Crystal  Symmetry  System  Theory  Remark  Result
PbHg4Se2Te3  I-4m2  -  HSE06  -  enthalpy of formation -0.25 eV atom⁻¹
Co2Al2SiGe  Imma  -  HSE06  -  DOS near EF (about ±0.4 eV) 0.238 states/eV per atom; spin polarization around the Fermi energy 10.69 %; maximum local spin moment 0.822 Bohr magnetons
WMoIrPt  Pmmm  -  PBEsol  -  transverse wave speed cT in a polycrystalline solid 3.214 km/s; Debye characteristic temperature from elastic data 433.2 K
ordered Sn0.625Si0.375  Cm, No. 8  -  GFN1-xTB (tight binding)  -  Γ-point frequency of the computational cell's topmost phonon branch 356.1 cm^-1
AlGa3Ca  I4mm, No. 107  P = 8 GPa  r2SCAN  -  a 4.179 angstrom; lattice parameter c 10.41 angstrom; mass per unit volume 5.046 g/cm3; mean nearest-neighbor separation 2.594 angstrom; minimum first-shell distance around Ga 2.389 angstrom; longest Ga bond length in the first coordination shell 2.524 angstrom
ZnCd2PbSe4  Pm, No. 6  -  GLLB-SC  -  hole effective mass (harmonic mean over directions) 0.799 m₀
Zn3S2Te  P63mc, No. 186  -  PBEsol  -  compression modulus 65 GPa
SrAg2I4  C2/m, No. 12  -  MS1  -  enthalpy of formation -0.97 eV atom⁻¹
Mo2BaK2O8  R-3m, No. 166  -  evGW@r2SCAN  -  calculated band gap Eg 7.68 eV
Al3PAsSb  Cm  -  r2SCAN  -  average volume per atom 24.0 Å³/atom
Sr4PBiO  I4mm, No. 107  -  PBEsol  doubtful  one-third of the trace of the high-frequency dielectric tensor 8.652; polarization-averaged long-wavelength refractive index 2.942
NaBrF2  P63/mmc, No. 194  P = 16 GPa  evGW0@PBEsol  -  calculated Eg^dir 4.205 eV
PdFeMn  I4mm, No. 107  -  r2SCAN  not the ground state  calculated band gap Eg 0.00 eV
AlAg2Li  Fm-3m, No. 225  -  r2SCAN+SOC  -  calculated band gap Eg 0.00 eV
SnCaSeO6  P312, No. 149  -  PBEsol  -  CBM effective mass 0.46 m₀
ZrSiC2  P63mc  -2.25% biaxial strain in the (0001) plane  HSE06  -  a 3.228 angstrom; lattice parameter c 11.33 angstrom; mass per unit volume 4.655 g/cm3; mean nearest-neighbor separation 1.957 angstrom; minimum first-shell distance around C 1.894 angstrom; longest C bond length in the first coordination shell 2.093 angstrom
HgBeGeS4  I-4, No. 82  -  SevenNet-0 (machine-learned potential)  -  average volume per atom 21.6 Å³/atom
AgBa2RbBr6  R3, No. 146  -  PBEsol  -  CBM effective mass 0.39 m₀
BiSbTe3  Pmn21, No. 31  -  rVV10  -  enthalpy of formation -0.12 eV atom⁻¹
Zn2Ni3Cr  P4/mmm, No. 123  -  HSE06  -  elastic stiffness c33 245.5 GPa; elastic stiffness c44 114.6 GPa; polycrystalline Poisson's ratio ν (Hill average) 0.314; polycrystalline P-wave velocity 5.747 km/s; transverse wave speed cT in a polycrystalline solid 2.995 km/s; Debye characteristic temperature from elastic data 443.7 K
HfZnN2  R-3m, No. 166  -  PBEsol  -  enthalpy of formation -1.03 eV atom⁻¹
Ti3Ge  Pm-3n, No. 223  -  HSE06  without LO-TO splitting  highest-frequency Γ mode without LO–TO splitting 377 cm^-1
AlB5P5As  Pm  -1% uniaxial strain along [010]  HISS  doubtful  calculated band gap Eg 0.60 eV
Ag2SrS2  P-3m1, No. 164  -  HSE06  -  CBM effective mass 0.21 m₀